When the reaction MoCl5 → MoCl4* + Cl* on aminated monoclinic HfO2(001) with 3.8 × 10¹⁴ cm⁻² bridging NH2 and 3.8 × 10¹⁴ cm⁻² bridging OH (cell footprint 1.06 nm²) is calculated with optB88-vdW//r2SCAN+rVV10 (remark: not checked against measurements; the slab has a lower form), the ΔE_rxn (separated reactants → adsorbed products) is -1.73 eV.